Computed values

Ru(0001), with a quarter layer of O in hcp hollows (2×2), surface Ru atom (bonded to 9 Ru, and to O of the adsorbate; 1.2 Å below the adsorbate-free surface's top heavy atom) beside intact adsorbed MeOH, coverage 0.99 per nm² / RPBE ΔSCF on r²SCAN+rVV10 geometries / EB(Ru 3d5/2) (EF = 0, calibrated to one experimental line) 279.72 eV / Ru 3d5/2 binding energy shift relative to the substrate peak -0.28 eV
zinc-blende Si₀.₅Ge₀.₅, tantalum substitutional on silicon (TaSi), alloy with ordered site occupancy, spin-only moment 1 μ_B at charge state 0, 2 μ_B at charge state -1 / HSE06 hybrid DFT / E(0/−) - E_VBM 0.64 eV / E_CBM - E(0/−) 0.45 eV
WHCl₄* dissociation to WCl₄* + H* at the (110) surface of tungsten / rev-vdW-DF2 (remark: this method puts whole depositions too far uphill) / reaction energy relative to isolated adsorbed species, without coadsorbate interactions -0.32 eV
wurtzite AlN, molybdenum substitutional on aluminum (MoAl), q = +1, S = 2/2, n_def = 1×10²⁰ cm⁻³, without phonon–carrier scattering, orientational average / PBEsol (partly with r²SCAN force constants) + T-matrix and Boltzmann transport (remark: the same calculation in r2SCAN missed its lab check on dopants that give free carriers; the defect's scattering is probably a little low; leaves out scattering by the defect's spin or reorientation) / κL (300 K, defect IFC perturbation only) 193 W/m·K
α-cristobalite SiO2(101) with 4.9 single silanols per nm², Si atom (in C4H11NSi; bonded to N and 2 C, and to O of the surface) of the adsorbed product of the step O-SiMe2(NMe2)* + H → O-SiMe(NMe2)(CH2)* + H2 (earlier: SiMe2(NMe2)2 binds at O-H and loses NMe2 as HNMe2), coverage 0.61 per nm² / HSE06 ΔSCF on r²SCAN+rVV10 geometries (remark: its lab check passed, but had no case like this; the product may have lower forms) / binding energy Eb of the silicon 2p3/2 level with respect to the vacuum level of the surface without adsorbates (calibrated to one measured line) 107.18 eV / Si 2p3/2 binding energy shift relative to the substrate peak -1.51 eV
a-InZnO (In:Zn = 1:5), O atom (bonded to 1 In and 3 Zn; 3.23 Å from the defect) at an O vacancy (charge 0; the missing O was bonded to 1 In and 3 Zn; nearest metals Zn at 1.7 Å, Zn at 1.8 Å, Zn at 2.1 Å, In at 2.2 Å and Zn at 2.9 Å) / r2SCAN meta-GGA (remark: not checked against measurements; a learned potential made the glass; it may ionize in a larger cell; with the core hole its sign may differ) / O 1s XPS binding energy shift (initial-state approximation) referenced to the mean of all O sites in the defect-free film 0.68 eV / initial-state O 1s core-level binding energy shift relative to the same atom in the defect-free structure 0.12 eV
W(CH₃)₆(ads) → W(CH₃)₅(ads) + CH₃(ads) on Si-terminated t-WSi₂(112) / r²SCAN+rVV10//rev-vdW-DF2 (remark: the same calculation in rev-vdW-DF2 missed its lab check) / ETS − EIS, with the adsorbed reactant as initial state 0.05 eV / Ea,app (from the gas-phase reactant) -0.55 eV
wurtzite AlN with B on 12.5% of the cation sites, stress-free, one quasi-random Al42B6N48 cell / DFT (PBEsol) / static dielectric constant perpendicular to c at fixed strain 8.81 / clamped static relative permittivity along the c axis 10.33
vapor-phase W(CO)₃ splitting into neutral W(CO)₂ and CO fragments / ωB97M-V//ωB97X-D3(BJ) (remark: not checked against measurements) / bond dissociation energy D_0 2.59 eV
non-crystalline In–Ga–Zn oxide with [In]:[Ga]:[Zn] = 10:1:1, In atom (bonded to 6 O; to 5 O without the defect; 3.35 Å from the defect) at an O vacancy (charge +2; the missing O was bonded to 3 In; nearest metals In at 1.7 Å, In at 2.3 Å, In at 2.4 Å, In at 3.1 Å and In at 3.3 Å) / HSE06 on r²SCAN geometries (remark: such values missed their lab check, which had only other elements; a learned potential made the glass; includes a lasting rearrangement of the glass; the sign means little, as η is near 1) / C_Q (e²qQ/h) of ¹¹⁵In -281 MHz
gas-phase EI fragmentation RuO₃F + e⁻ → [RuO₃]⁺ + F + 2e⁻ / B2GP-PLYP-D3(BJ)//ωB97X-D3(BJ) (remark: not checked against measurements; the double hybrid and the other functionals disagree; spin-contaminated) / thermodynamic energy threshold E_thr at 0 K 15.32 eV
bare monoclinic ZrO2(-111), ordered monolayer of the phosphonic acid C8H19O3P (R-PO(OH)2 → RPO3H* + H*, R = octyl, H* on a surface anion), 4.51 molecules per nm², 2 per cell / r²SCAN+rVV10 on rev-vdW-DF2 geometries (remark: not checked against measurements; a proton has passed between the heads, so the equation gives their average form) / average reaction energy per adsorbate (uncoated surface and gas as reference, negative = favourable) -3.36 eV
polar orthorhombic (Pca21) HfO₂ with Si on 6.25% of the cation sites, lattice-matched to the polar phase's (001) plane under 0% biaxial strain, own minimum-energy orientation, cation disorder from a single Hf₃₀Si₂O₆₄ SQS / HSE06 on r²SCAN+rVV10 geometries (remark: not checked against measurements) / computed bandgap energy (counting any defect levels) 6.1 eV
excess Al atom in non-crystalline Al₃O₃N, charge state q = +3, electron chemical potential at midgap, average over the cells' most stable sites / PBEsol on r²SCAN geometries (remark: not checked against measurements; a learned potential made the glass; the glass settled further in some cells) / formation energy in the Al-rich limit (bulk Al reference) -0.82 eV / E_sol vs. isolated Al atom -4.63 eV
the gas-phase dissociative ionization e⁻ + ScCl2(NCO) → ScCl(NCO)⁺ + Cl + 2 e⁻ / CCSD(T)//ωB97X-D3(BJ) (remark: not checked against measurements) / thermodynamic energy threshold E_thr at 0 K 12.20 eV
ZnInGaO₄ [R3m, no. 160], niobium substitutional on gallium (NbGa), ordered cell, q = +2, no phonon-electron scattering, n_def = 1e20 cm⁻³, isotropic average / r²SCAN + T-matrix and Boltzmann transport (remark: this method missed its lab check on dopants that give free carriers; the defect's scattering is probably a little low; the real, disordered material conducts heat much less well; probably a little high, from the phonon mesh) / relative decrease in lattice thermal conductivity κL at 300 K 11 % / Δ(1/κ) at 300 K 4.9 m K/kW